Simulation summary

compound & symmetry & case & theory & remark & work function φ [eV] & lab value \\
\hline
TaS2 & - & sheet & HSE06 & doubtful: this k-mesh is coarse for a metal & 6.0 & - \\
B20 manganese silicide & - & (0 0 1) surface plane, 4.5 Å thick film & PBEsol & - & 4.5 & - \\
hcp La & P63/mmc & (10-10) surface, 15.9 Å film & LDA & doubtful: the k-mesh, or the interpolation on it, may be too coarse & 3.2 & La (α, hexagonal, P63/mmc): work function = 3.5 eV \\
PdSe & P63/mmc & (10-10) surface, 6.6 Å film & PW91 & - & 5.2 & - \\
AgAs2 & Pnnm, no. 58 & (0 0 1) surface plane, 6.8 Å thick film & PBE & - & 4.1 & - \\
LiFeN & P6_3mc, no. 186 & (11-20) surface plane, 8.8 Å thick film & PBEsol & doubtful & 3.6 & - \\
PdNi5 & C2/m, no. 12 & (1 0 0) surface plane, 3.8 Å thick film & PBEsol & - & 4.5 & - \\
BaCuSbF & P4/nmm, no. 129 & (1 0 0) surface plane, 6.8 Å thick film & PBE & - & 3.4 & - \\